Formula	System	Theory	C–Mo bond length at the defect [Å]
cubic In$_{2}$O$_{3}$	C–Mo complex (C$_\text{O}$–Mo$_\text{In}$), C1-symmetric defect with net charge +1	RPBE at r2SCAN's lattice	1.789